Calculated properties

At the DFT-PBEsol level, a 4-atom Mo cluster on TiN(111), with a full layer of O in the places of the next N, and H on one O in three (putative global minimum, unreacted with the surface) (remark: the same calculation in r2SCAN+rVV10 missed its lab check; rests on an intact structure that is metastable against reacting with the surface; a cluster reacted with the surface in this method; an idealized termination) shows a binding energy per atom against isolated adatoms (positive if bound) of 1.33 eV, an energy to detach one atom as an isolated adatom of 2.28 eV, an energy per atom relative to the bulk metal of 3.22 eV, a binding energy per atom against free atoms (positive if bound) of 3.90 eV and an energy to split into adsorbed clusters of 2 and 2 atoms of 2.61 eV.